r²SCAN gives Cl on Te's site next to interstitial H in ZnTe in F-43m (charge 0, C2v symmetry) an average distance between the defect H and its 2 neighbouring Zn atoms in a supercell of 64 lattice sites sampled at a single k-point of 1.712 Å, an average distance between the defect Cl and its 2 neighbouring Zn atoms in a supercell of 64 lattice sites sampled at a single k-point of 2.391 Å and a net μ_spin of 0 μB.